DFT results

V_O near the a-SiO2/a-InGaZnO4 interface (d = 1.5 Å from interface 2 into a-SiO2, local coordination 2 × Si) was studied in HSE06 (remark: one site in one model), where its total spin magnetisation in charge state +2 equals 0.00 μ_B and its shortest Si-Si distance across the vacancy in charge state +2 equals 5.08 Å.
Within HSE06, interstitial H near the interface of amorphous Al2O3 on amorphous SiO2 (0.3 Å into the amorphous SiO2 from interface 2, bonded to 1 O at charge +1, bonded to 1 Al at charge -1) (remark: one site in one model; the H stays a proton, with its electrons on the stack's own atoms) is found to have a total spin magnetisation in charge state 0 of 1 μ_B, a nearest-neighbor distance of the H atom, to O, charge state 0 of 0.970 Å, a q_IAO(H), charge state 0 of 0.39 e and a largest Hirshfeld atomic magnetic moment, on Si, in charge state 0 of 0.63 μ_B.
Within HSE06, interstitial H near the interface of Si3N4 on Si(001) (2.1 Å into the Si from interface 1, bonded to 1 Si at charge +1, bonded to 1 Si at charge -1) (remark: one site in one model) is found to have a total spin magnetisation in charge state -1 of 0.00 μ_B, a nearest-neighbor distance of the H atom, to Si, charge state -1 of 1.486 Å and a q_IAO(H), charge state -1 of -0.06 e.
Within HSE06, an adatom of H on free-standing monolayer SnS (puckered) (remark: such sites, shapes and spins missed their lab check) is found to have a net spin magnetic moment (q = +1) of 0.0 μ_B, a nearest-neighbor H–S distance in charge state +1 of 1.35 Å, a vertical height of H above the outermost atomic layer of the monolayer, charge state +1 of 0.47 Å, a QB(H) at q = +1 of -0.01 e, a net spin magnetic moment (q = 0) of 1 μ_B and a nearest-neighbor H–Sn distance in charge state 0 of 1.79 Å.
Within HSE06, Pd on Mo's site in free-standing monolayer 2H-MoSe2 (remark: the spin is unsure; may be a broken-symmetry spin state; such sites, shapes and spins missed their lab check) is found to have a net spin magnetic moment (q = 0) of 0.0 μ_B.
Within HSE06, hydrogen interstitial near the heterointerface of an amorphous Al2O3 film on amorphous InGa3Zn2O8 (1.9 Å from interface 1 in a-Al2O3, bonded to 1 O for q = +1 and to 1 Ga for q = -1) (remark: one site in one model; its depth differs with its charge) is found to have a total spin magnetisation in charge state -1 of 0.00 μ_B, a nearest-neighbor distance of the H atom, to Ga, charge state -1 of 1.502 Å and a q_IAO(H), charge state -1 of -0.12 e.
Within HSE06, the Si dangling bond with one Ge, one O and one Si neighbour near the interface of HfO2/SiO2 on (001)-oriented Si0.5Ge0.5 strained to Si (lower Si0.5Ge0.5 (001) face against SiO2, interface 4, 0.4 Å into Si0.5Ge0.5) (remark: one site in one model) is found to have a total spin magnetisation in charge state 0 of 1 μ_B, a nearest-neighbor distance of the Si atom, to O, charge state 0 of 1.639 Å, a q_IAO(Si), charge state 0 of 0.55 e and a largest Hirshfeld atomic magnetic moment, on Si, in charge state 0 of 0.58 μ_B.
Within HSE06, a Si dangling bond (backed by two Ge and one Si) with added S near the interface of HfO2/SiO2 on Si0.75Ge0.25(001) strained to Si (0.6 Å into the Si0.75Ge0.25 from interface 4, the lower (001) face of Si0.75Ge0.25 against SiO2) (remark: one site in one model; the passivant also bonds to other atoms) is found to have a total spin magnetisation in charge state +1 of 0.00 μ_B, a nearest-neighbor distance of the S atom, to Si, charge state +1 of 2.052 Å and a q_IAO(S), charge state +1 of -0.25 e.
Within HSE06, V_O+NH near the interface of amorphous Al2O3 on amorphous InGaZnO4 (d_int = 1.5 Å (in a-InGaZnO4, from interface #1)) (remark: one site in one model) is found to have a total spin magnetisation in charge state +2 of 0.00 μ_B.
hydrogen interstitial near the heterointerface of an amorphous HfO2 film on amorphous In3GaZn2O8 (z = 2.9 Å into a-HfO2 (z = 0 at interface 2), nearest bonded atoms 1 O at q = +1, 2 Hf and 1 Zn at q = -1) was studied in HSE06 (remark: one site in one model; its depth differs with its charge), where its total spin magnetisation in charge state -1 equals 0.00 μ_B, its nearest-neighbor distance of the H atom, to Zn, charge state -1 equals 1.84 Å and its q_IAO(H), charge state -1 equals -0.36 e.
Within HSE06, oxygen vacancy with incorporated nitrogen near the interface between amorphous Al2O3 and the amorphous InGaZn4O7 beneath it (d_int = 2.2 Å (in a-InGaZn4O7, from interface #1)) (remark: one site in one model) is found to have a total spin magnetisation in charge state +2 of 1 μ_B, a nearest-neighbor distance of the N atom, to O, charge state +2 of 1.328 Å, a q_IAO(N), charge state +2 of -0.65 e and a largest Hirshfeld atomic magnetic moment, on N, in charge state +2 of 0.63 μ_B.
V_O near the a-HfO2/a-Al2O3 interface (d = 4.2 Å from interface 2 into a-Al2O3, local coordination 3 × Al) was studied in HSE06 (remark: one site in one model), where its total spin magnetisation in charge state +2 equals 0.00 μ_B and its shortest Al-Al distance across the vacancy in charge state +2 equals 3.21 Å.